Computed values

With TASK, we obtain for H_i near the o-HfO<sub>2</sub>(100)/a-SiO<sub>2</sub> interface (6.4 Å into the amorphous SiO2 from interface 1, bonded to 1 O at charge +1, bonded to 1 Si at charge -1) (remark: one site in one model; a metastable level in HSE06; the H stays a proton, with its electrons on the stack's own atoms; its depth differs with its charge; the same calculation in HSE06 missed its lab check) an ε(0/-1) above the valence band of orthorhombic-phase HfO<sub>2</sub> of 3.32 eV.